crystal; system; theory; remark; Bader atomic charge of the Co atom taking part in the reaction, at the transition state [e]; Bader atomic charge of the O atom taking part in the reaction, at the transition state [e]; Bader atomic charge of the Mo atom taking part in the reaction, at the transition state [e]; Bader atomic charge of the Cl atom taking part in the reaction, at the transition state [e]
OH-terminated wz-CoO(0001), 5.7 bridge-bonded OH per nm², a model for cobalt's native oxide; "reaction MoO2Cl2 → MoO2Cl* + Cl* at a full inhibitor layer of butylphosphonic acid (bound by BuPO3H2 → PC4H10O3* + H*; 2.8 per nm²), less one molecule per cell,, 1.40 nm² cell"; r2SCAN+rVV10; the inhibitors move aside, over an unknown barrier; 1.23; -1.25; 2.60; -0.65